Computed values

PBEsol run on tetragonal MnFeIr2Co2Ga2 [P-4m2], substitutional chromium impurity at the iron site (Cr_{Fe}), 1 in 4 finished: lattice constant a = 4.136 Å, lattice constant c = 5.861 Å, mean distance from the doped site to its 8 nearest neighbours = 2.533 Å, change in volume per atom = 0.064 %
r2SCAN run on Ni5InSe [P4/mmm], I substituting for Se, 1 in 4 finished: lattice constant a = 3.727 Å, lattice constant c = 6.714 Å, mean distance from the doped site to its 8 nearest neighbours = 2.482 Å, change in volume per atom = 2.626 %
r2SCAN run on tetragonal Hf3ZrRh2 [P4mm], substitutional tungsten impurity at the zirconium site (W_{Zr}), 1 in 4 finished: lattice constant a = 3.247 Å, lattice constant c = 10.50 Å, mean distance from the doped site to its 14 nearest neighbours = 3.064 Å, change in volume per atom = -1.575 %
r2SCAN run on cubic Fr2TlRhF6 [Fm-3m], substitutional zinc impurity at the thallium site (Zn_{Tl}), 1 in 4 finished: lattice constant a = 9.206 Å, mean distance from the doped site to its 6 nearest neighbours = 2.547 Å, change in volume per atom = -3.296 %
r2SCAN run on orthorhombic calcium tin oxide, substitutional bismuth impurity at the calcium site (Bi_{Ca}), 1 in 8 finished: lattice constant a = 5.739 Å, lattice constant b = 7.957 Å, lattice constant c = 5.547 Å, mean distance from the doped site to its 8 nearest neighbours = 2.539 Å, change in volume per atom = 2.381 %
r2SCAN run on monoclinic Sc4SiTe3 [P2/c] finished: lattice constant a = 7.137 Å, lattice constant b = 8.228 Å, lattice constant c = 7.046 Å
r2SCAN run on monoclinic InGa6As7 [Cm], substitutional bismuth impurity at the arsenic site (Bi_{As}) (site 5 of 7), 1 in 21 finished: lattice constant a = 7.054 Å, lattice constant b = 4.072 Å, lattice constant c = 23.44 Å, mean distance from the doped site to its 4 nearest neighbours = 2.661 Å, change in volume per atom = 1.696 %
r2SCAN run on trigonal TaNbC [P3m1] finished: lattice constant a = 3.123 Å, lattice constant c = 4.963 Å, density = 11.32 g/cm³, mean distance to the nearest neighbour = 2.192 Å, shortest distance between two atoms = 2.187 Å
HSE06 run on germanium monosulfide, two-dimensional (2D) nanosheet finished: lattice constant a = 3.449 Å, height between the outermost atoms = 1.338 Å
r2SCAN run on ScZr9In2 [P4/mmm] finished: lattice constant a = 4.488 Å, lattice constant c = 13.55 Å
r2SCAN run on CrB-type ScSi [Cmcm], Bi substituting for Sc, 12.5% Bi finished: lattice constant a = 4.068 Å, lattice constant b = 10.03 Å, lattice constant c = 3.693 Å, mean distance from the doped site to its 7 nearest neighbours = 3.023 Å, change in volume per atom = 4.164 %
r2SCAN run on TiV2Co9 [P4/mmm], Nb substituting for V, 1 in 8 finished: lattice constant a = 3.508 Å, lattice constant c = 10.53 Å, mean distance from the doped site to its 12 nearest neighbours = 2.518 Å, change in volume per atom = 0.953 %